DFT results

Ti₃ZnAl₂ in P4/mmm, Pb_Al, 1 in every 18 substituted by DFT-r2SCAN -> lattice parameter along the a axis 2.808 Å, c lattice constant 12.11 Å, mean dopant–neighbour distance over the 12 closest atoms 2.908 Å, ΔV_atom/V_atom 1.028 %
HfZrAsP in P6₃mc, Nb_Zr, 1 in every 8 substituted by DFT-r2SCAN -> lattice parameter along the a axis 3.731 Å, c lattice constant 12.57 Å, mean dopant–neighbour distance over the 6 closest atoms 2.652 Å, ΔV_atom/V_atom -0.809 %
tetragonal SrHfO₃ in I4/mcm, Te_Hf, x_Te = 25% by DFT-HSE06 (remark: doubtful: the cell's symmetry or starting geometry may have kept it from a lower structure) -> lattice parameter along the a axis 5.781 Å, c lattice constant 8.360 Å, mean dopant–neighbour distance over the 6 closest atoms 2.147 Å, ΔV_atom/V_atom 2.106 %
Fe₄Pd₃Ni in C2/m by DFT-r2SCAN -> lattice parameter along the a axis 17.34 Å, lattice constant b 2.747 Å, c lattice constant 4.425 Å, ρ_calc 9.510 g/cc, average nearest-neighbour interatomic distance 2.545 Å, lattice parameter β (conventional cell) 94.96 deg
Y₆ScInN₈ in P2/m, C_N (site 4 of 4), x_C = 6.25% by DFT-r2SCAN -> lattice parameter along the a axis 5.939 Å, lattice constant b 3.422 Å, c lattice constant 11.29 Å, mean dopant–neighbour distance over the 6 closest atoms 2.467 Å, ΔV_atom/V_atom 0.774 %
Zn₄S₃Se in P6₃mc, Br_Se, 1 in every 6 substituted by DFT-r2SCAN -> lattice parameter along the a axis 3.873 Å, c lattice constant 25.47 Å, mean dopant–neighbour distance over the 4 closest atoms 2.664 Å, ΔV_atom/V_atom 1.708 %
YPdGa2 in Cmcm, Cd substituting for Ga, 1 in 16 by DFT-r2SCAN -> lattice parameter along the a axis 4.412 Å, lattice constant b 10.13 Å, c lattice constant 6.634 Å, mean dopant–neighbour distance over the 5 closest atoms 2.747 Å, ΔV_atom/V_atom 1.125 %
CdHgC4N4Se4 in P1 by DFT-r2SCAN -> lattice parameter along the a axis 4.635 Å, lattice constant b 8.643 Å, c lattice constant 8.644 Å